Calculated properties

* orthorhombic TiMo (Cmmm), strained +3.38% in shear between [100] and [010]: LDA DOS near E_F (about ±0.2 eV) 1.061 states/eV per atom, average band velocity magnitude at E_F 4.928 10⁵ m/s, E(ε) − E(0) 2.692 meV per atom, shearing stress (τ) 1.652 GPa